Computed values

When Au substituting for Si at the Σ5 (310)[001] symmetric tilt grain boundary in diamond-cubic Si (charge 0, GB area of 0.94 nm² per solute atom) is calculated with DD-PBE0 (remark: not checked against measurements), the solute binding energy at the most stable site relative to a substitutional site in bulk Si, negative if bound is -0.72 eV.